Computed values

- bismuthinite (Bi2S3) [Pnma]: r2SCAN+D3(BJ) formation energy -0.5 eV/atom [experiment: formation enthalpy = -143 kJ/mol (298 K)]
- Rb₂K₂AuBr₂Cl [P2/m, monoclinic], +1.2% equibiaxial strain in (001): DFT (PBEsol) cell volume per atom 37 A^3/atom
- Cs3ScBr6 [Fm-3m]: DFT (PBEsol) calculated bandgap energy 3.4 eV
- Li₂HgSiS₃Se [Cm, monoclinic]: DFT (PBEsol) mean bond length between the Li site and its 4 nearest neighbours 2.421 Å
- Fe₇Pt₂Pd₅ intermetallic [P4/mmm, tetragonal], at the lattice parameters of Fe₇Pt₂Ni₅: TASK net magnetic moment μ 1.7 μB/atom
- magnesium tin bromide (MgSnBr₆) [P312, trigonal]: DFT (PBEsol) conduction-band effective mass 0.17 m_e
- manganese nickel sulfide (Mn₃NiS₆) [R-3, rhombohedral]: PET-OMat-S (machine-learned potential) Hill-averaged shear modulus G_H 38.30 GPa, aggregate Young's modulus Y (VRH) 93.21 GPa, elastic modulus C11 129.0 GPa, elastic modulus C12 23.19 GPa, elastic modulus C13 27.79 GPa, elastic modulus C33 85.26 GPa
- Y₃Sc₃P₂As₃Sb [Cm, monoclinic]: HSE12s cell volume per atom 23 A^3/atom
- Ti5Ta [P-62m], +2.4% uniaxial strain along [0001]: DFT (PBEsol) D(E) averaged from about 0.2 eV below to about 0.2 eV above E_F 1.505 states/eV per atom, strain energy per atom 4.514 meV per atom, axial stress under uniaxial loading (tensile positive) 3.569 GPa
- VW₃S₄Se₄ [Imm2, orthorhombic]: rVV10 formation energy -0.7 eV/atom
- TaCu3 [Fm-3m]: DFT-LDA calculated bandgap energy 0.0 eV
- tungsten titanium molybdenum sulfide (WTiMo₂S₈) [Imm2, orthorhombic]: SG4 D(E) averaged from about 0.4 eV below to about 0.4 eV above E_F 0.291 states/eV per atom
- yttrium gold copper oxide (YAu₂Cu₃O₆) [C2/m, monoclinic]: DFT (PBEsol) formation energy -0.9 eV/atom
- magnesium iron sulfide (Mg₅FeS₆) [C2/m, monoclinic]: HSE06 hybrid DFT net magnetic moment μ 0.3 μB/atom
- Zr₈Ir₅RhPd₂ intermetallic [Cm, monoclinic]: HSE06 hybrid DFT D(E) averaged from about 0.4 eV below to about 0.4 eV above E_F 0.551 states/eV per atom
- copper tin oxide (CuSnO₂) [C2/m, monoclinic]: MACE-MPA-0+D3(BJ) (machine-learned potential) cell volume per atom 18 A^3/atom